At the optB88-vdW level, cubic CsPbCl3 shows a formation energy of -1.7 eV per atom. According to DFT-PBEsol, KClO4 (space group Pnma) has a formation energy of -0.8 eV per atom. Experiment gives it a formation enthalpy of -432.75 kJ/mol (298 K). According to r2SCANh, K2Mg(CO3)2 (space group R-3m) has a formation energy of -2.1 eV per atom. At the rVV10 level, LiGaS2 (space group Pna21, No. 33) shows a formation energy of -1.1 eV per atom.